Q: What does DFT-r2SCAN give for the (110) facet of ordered Mg0.5Zn0.5La (P4/mmm, tetragonal) (10.7 Å thick film)?
A: The work function Φ is 2.85 eV.

Q: What does DFT-r2SCAN give for the (110) facet of NiAu2Zn (P4mm, tetragonal) (8.1 Å thick film)?
A: The work function Φ is 4.86 eV.

Task: estimate the DFT-PBEsol result for the (010) facet of ordered Ge0.75Si0.25C (Cm, monoclinic) (9.8 Å thick film).
Answer: work function Φ 4.75 eV

Q: What does rVV10 give for a (100) slab of CuFeSb (≈8-Å-thick layer)?
A: The work function Φ is 4.63 eV.

Task: estimate the rVV10 result for the (100) facet of Ti2TaW2Mo4 (C2/m, monoclinic) (6.4 Å thick film).
Answer: work function Φ 4.48 eV

Task: estimate the DFT-r2SCAN result for the (100) facet of Cu5Zn2Al (I4/mmm, tetragonal) (3.7 Å thick film) (remark: doubtful).
Answer: work function Φ 4.32 eV

Task: estimate the DFT-HSE06 result for the (100) facet of ScRhPtIn (I-4m2, tetragonal) (10.7 Å thick film).
Answer: work function Φ 3.93 eV

Task: estimate the DFT (LDA) result for a Pb_As center in a sheet of SnAsTe3 (substitution level 1/7) (remark: doubtful: the cells may differ in a second way, such as a distortion that only some of them made, so their differences needn't come from the stated change).
Answer: work function Φ 5.17 eV

Q: What does DFT-HSE06 give for the (101) facet of Ti3Nb2Ru5 (P4/mmm, tetragonal) (6.0 Å thick film)?
A: The work function Φ is 3.93 eV.

Task: estimate the r²SCAN+SOC result for the (010) facet of La6PSb5 (C2/m, monoclinic) (20.3 Å thick film).
Answer: work function Φ 3.73 eV

Task: estimate the HISS result for the (10-10) facet of In3Se (R-3m, rhombohedral) (4.5 Å thick film) (remark: doubtful).
Answer: work function Φ 4.31 eV

Task: estimate the DFT-r2SCAN result for the (100) facet of CoAgAl (I4mm, tetragonal) (8.7 Å thick film).
Answer: work function Φ 4.19 eV

Q: What does DFT-r2SCAN give for the (100) facet of HfCoGe2 (P4/nmm, tetragonal) (11.3 Å thick film)?
A: The work function Φ is 4.40 eV.

Q: What does DFT-HSE06 give for the (110) facet of TaPt (Pmma, orthorhombic) (9.5 Å thick film)?
A: The work function Φ is 4.43 eV.

Task: estimate the N12 result for the (100) facet of Ti8Si (I4/mmm, tetragonal) (12.9 Å thick film).
Answer: work function Φ 3.29 eV

Task: estimate the optPBE-vdW result for the (001) facet of LaIn3Bi2 (C2/c, monoclinic) (18.4 Å thick film).
Answer: work function Φ 4.08 eV

Q: What does v2-sregTM give for the (11-20) facet of BaYPt2P2 (P-3m1, trigonal) (6.2 Å thick film)?
A: The work function Φ is 3.67 eV.

Q: What does DFT-r2SCAN give for the (010) facet of Rb2TiF5 (Immm, orthorhombic) (15.8 Å thick film)?
A: The work function Φ is 2.46 eV.

Task: estimate the DFT-HSE06 result for the (10-10) surface of Zr3Ir2PdAl3 (P-62m) (12.3 Å film).
Answer: work function Φ 3.97 eV

Task: estimate the DFT-HSE06 result for the (11-20) facet of ordered YTe0.5S0.5 (P6_3/mmc, hexagonal) (10.0 Å thick film).
Answer: work function Φ 2.84 eV

Task: estimate the DFT-HSE06 result for the (101) facet of Mg5Y (P4/mmm, tetragonal) (10.0 Å thick film).
Answer: work function Φ 3.63 eV

Q: What does DFT-HSE06 give for the (111) facet of Ir6Al2B (Fm-3m, cubic) (4.5 Å thick film)?
A: The work function Φ is 5.57 eV.

Task: estimate the rev-vdW-DF2 result for a sheet of NbTi2SnS8 (C2) (2 layers).
Answer: work function Φ 5.96 eV

Task: estimate the DFT-r2SCAN result for the (110) surface of LaAu2 (Imma) (3.9 Å film).
Answer: work function Φ 3.26 eV

Q: What does DFT-PBEsol give for the (11-20) surface of MgSc4AgZn2 (R-3m) (4.8 Å film)?
A: The work function Φ is 3.82 eV.

Q: What does r²SCAN+SOC give for the (10-10) facet of MgSc2Hf (R-3m, rhombohedral) (3.7 Å thick film) (remark: doubtful: a label or description may not fit the structure that was computed)?
A: The work function Φ is 3.53 eV.

Task: estimate the DFT-HSE06 result for the (100) facet of Mg5In (Amm2, orthorhombic) (6.5 Å thick film).
Answer: work function Φ 3.29 eV

Task: estimate the DFT-r2SCAN result for a freestanding sheet of SnMoS3Se (C2/m, monoclinic) (thickness 1 layer) (remark: doubtful).
Answer: work function Φ 5.78 eV

Task: estimate the DFT-r2SCAN result for the (010) facet of Ti3Ru3Ni2Al2 (Amm2, orthorhombic) (4.1 Å thick film).
Answer: work function Φ 4.38 eV

Q: What does DFT-HSE06 give for a (11-20) film of IrB (about 14 Å thick)?
A: The work function Φ is 5.43 eV.

Q: What does BEEF-vdW give for the (11-20) facet of CsCO3 (R-3c, rhombohedral) (8.9 Å thick film)?
A: The work function Φ is 6.42 eV.

Task: estimate the r²SCAN+rVV10 result for the (11-20) facet of YO (R-3m, rhombohedral) (10.7 Å thick film).
Answer: work function Φ 2.76 eV